Computed values

According to PET-OMat-S (machine-learned potential), InBNP (space group P3m1) (remark: doubtful: it includes the strain energy of another functional's geometry) has a formation energy of 0.23 eV/atom. According to PET-OMat-S (machine-learned potential), ordered HfGe0.5Si1.5 (space group C2) has a formation energy of -0.45 eV/atom. At the PBE level, Al1 Ga1 N1 Sb1 (space group Pmm2) (remark: doubtful) shows a formation energy of -0.15 eV/atom. According to optB88-vdW, Pb1 S5 Sn4 (space group I4/mmm) has a formation energy of -0.61 eV/atom. At the PBEsol level, Cd1 Cl2 (space group Pnnm) shows a formation energy of -1.12 eV/atom. When Cd1 Cl2 (R-3m) is measured, the formation enthalpy is -391.5 kJ/mol (298 K). At the PBE level, Ge3 Si3 V1 W2 (space group Cm) (remark: doubtful: it includes the strain energy of another functional's geometry) shows a formation energy of -0.16 eV/atom. According to PET-OMat-S (machine-learned potential), Zn4SnGeSi2N8 (space group P1) has a formation energy of -0.45 eV/atom. According to TPSS, SmRuSi (space group P4/nmm) (remark: doubtful: it includes the strain energy of another functional's geometry) has a formation energy of -0.72 eV/atom. At the PET-MAD-S 1.6 (machine-learned potential) level, Bi1 Ga3 N6 Sc2 (space group P3m1) shows a formation energy of -0.61 eV/atom. At the LDA level, Al1 B1 Ga1 Sb3 (space group Cm) shows a formation energy of 0.28 eV/atom. At the r2SCAN+D3(BJ) level, ZrPtS2Se2 (space group P3m1) shows a formation energy of -1.09 eV/atom. According to SevenNet-l3i5 (machine-learned potential), Pb1 Se3 Ti1 (space group R3m) (remark: doubtful: it includes the strain energy of another functional's geometry) has a formation energy of -0.75 eV/atom.